Cd3S4SeZn2 in R3m by HSE => cell volume per atom 23.8 Å3/atom